r2SCAN+rVV10 run on BeBrF in P2_1/c finished: hole density of states mass = 6.2 m_e, effective density of valence states at 300 K = 3.9e+20 per cm³, distance to the next valence band = 0.03 eV
r2SCAN+rVV10 run on MgCd2I6 in C2/m finished: hole density of states mass = 3.7 m_e, effective density of valence states at 300 K = 1.8e+20 per cm³, distance to the next valence band = 0.03 eV
r2SCAN+rVV10 run on In(TeO3)F in P21/c finished: hole density of states mass = 5.4 m_e, effective density of valence states at 300 K = 3.1e+20 per cm³, distance to the next valence band = 0.00 eV
r2SCAN+rVV10 run on AuPS2 in Pm finished: hole density of states mass = 3.4 m_e, effective density of valence states at 300 K = 1.6e+20 per cm³, distance to the next valence band = 1.20 eV
r2SCAN+U+rVV10 run on Co2(SeO3)Cl2 in P21/m finished: hole density of states mass = 19 m_e, effective density of valence states at 300 K = 2e+21 per cm³, distance to the next valence band of its spin = 0.00 eV
r2SCAN+rVV10 run on GaBiSe3 in Ama2 finished: hole density of states mass = 2.5 m_e, effective density of valence states at 300 K = 1e+20 per cm³, distance to the next valence band = 0.17 eV
r2SCAN+rVV10 run on NH8LiP2O8 in P2_1/c finished: hole density of states mass = 17 m_e, effective density of valence states at 300 K = 1.8e+21 per cm³, distance to the next valence band = 0.00 eV
r2SCAN+rVV10 run on C8H6CuN3 in P2_1/c finished: hole density of states mass = 10 m_e, effective density of valence states at 300 K = 8.1e+20 per cm³, distance to the next valence band = 0.00 eV
r2SCAN+rVV10 run on CuP10 in P-1 finished: hole density of states mass = 3.4 m_e, effective density of valence states at 300 K = 1.6e+20 per cm³, distance to the next valence band = 0.14 eV
r2SCAN+rVV10 run on CaSn2S5 in Pmmn finished: hole density of states mass = 3.1 m_e, effective density of valence states at 300 K = 1.3e+20 per cm³, distance to the next valence band = 0.00 eV
r2SCAN+rVV10 run on ScPSe2S2 in P-1 finished: hole density of states mass = 2.8 m_e, effective density of valence states at 300 K = 1.2e+20 per cm³, distance to the next valence band = 0.23 eV
r2SCAN+rVV10 run on NpSr4N4 in C2/m finished: hole density of states mass = 1.3 m_e, effective density of valence states at 300 K = 3.9e+19 per cm³, distance to the next valence band of its spin = 0.87 eV
r2SCAN+rVV10 run on ZrS2Cl2 in C2/m finished: hole density of states mass = 8.0 m_e, effective density of valence states at 300 K = 5.7e+20 per cm³, distance to the next valence band = 0.62 eV
r2SCAN+U+rVV10 run on Co(NO3)2·2H2O in P2_1/c finished: hole density of states mass = 9.4 m_e, effective density of valence states at 300 K = 7.2e+20 per cm³, distance to the next valence band of its spin = 0.06 eV
r2SCAN+rVV10 run on CuBrCl in Cm finished: hole density of states mass = 6.6 m_e, effective density of valence states at 300 K = 4.3e+20 per cm³, distance to the next valence band of its spin = 0.11 eV
r2SCAN+rVV10 run on C6H8MnO4S2 in P2_12_12 finished: hole density of states mass = 12 m_e, effective density of valence states at 300 K = 1.1e+21 per cm³, distance to the next valence band of its spin = 0.01 eV